First-principles data

Calculations on a free-standing (011) film of 8 cation layers cut from polar orthorhombic (Pca21) ZrO2 (polar axis c, with 3 H2O taken up on each face and 1 × (H⁺ taken off on the positive face and H⁺ added on the negative face) per 38 Å² cell) with one-shot HSE06 on r2SCAN+rVV10 orbitals and geometries (remark: this method missed its lab check; some molecules are loosely bound and turn easily; sensitive to the arrangement of H; the k-mesh can miss a band edge) yield an ionisation energy (from the bulk band edge, polarization's positive face) of 7.24 eV and an ionisation energy (from the bulk band edge, polarization's negative face) of 7.45 eV.
With r2SCAN+rVV10, we obtain for a slab model of the monoclinic Hf₀.₅Zr₀.₅O₂ (-101) surface (P21/c, free-standing, 8 cation layers) (Hf planes alternating with Zr planes, HCl coverage: 1 per 35 Å² cell on each face) (remark: the same calculation in HSE06 missed its lab check; sensitive to the arrangement of H; the k-mesh can miss a band edge) an ionisation energy (from the bulk band edge, mean of both faces) of 8.11 eV.
With one-shot HSE06 on r2SCAN+rVV10 orbitals and geometries, we obtain for a free-standing (011) film of 8 cation layers cut from polar orthorhombic (Pca21) HfO2 (polar axis c, with 2 × (O replaced by 2 F) on each face per 37 Å² cell) (remark: not checked against measurements; the k-mesh can miss a band edge) an ionisation energy (polarization's positive face) of 8.82 eV, an ionisation energy (polarization's negative face) of 10.76 eV, an electron affinity (polarization's positive face) of 3.98 eV, an electron affinity (polarization's negative face) of 5.93 eV and a calculated band gap (counting any surface states) of 4.83 eV.
With r2SCAN+rVV10, we obtain for an isolated MgO(100) slab of 8 cation planes built from the B1 (Fm-3m) phase (2×2 lateral supercell (A = 35 Å²), top and bottom surfaces each carrying 1 NH₃) (remark: not checked against measurements; sensitive to the arrangement of H; the k-mesh can miss a band edge) an ionisation energy (mean of both faces) of 3.97 eV, an electron affinity (mean of both faces) of 0.77 eV and a calculated band gap (counting any surface states) of 3.20 eV.
Calculations on a wurtzite GaN (10-10) slab model (space group P63mc, 6 cation layers, no substrate) (2×1 lateral supercell (A = 33 Å²), top and bottom surfaces each carrying 1 H₂O) with r2SCAN+rVV10 (remark: not checked against measurements; sensitive to the arrangement of H; the k-mesh can miss a band edge) yield an ionisation energy (mean of both faces) of 4.52 eV, an electron affinity (mean of both faces) of 2.46 eV and a calculated band gap (counting any surface states) of 2.06 eV.
Calculations on an unsupported (11-20) slab of corundum-type α-Ga₂O₃ (space group R-3c) containing 6 cation layers (indexed in a 5.0 × 5.0 × 13.4 Å basis, double-sided H₂O adsorption, 2 per side per 39 Å² cell) with one-shot HSE06 on r2SCAN+rVV10 orbitals and geometries (remark: not checked against measurements; sensitive to the arrangement of H; the k-mesh can miss a band edge) yield an ionisation energy (mean of both faces) of 7.36 eV, an electron affinity (mean of both faces) of 2.69 eV and a calculated band gap (counting any surface states) of 4.67 eV.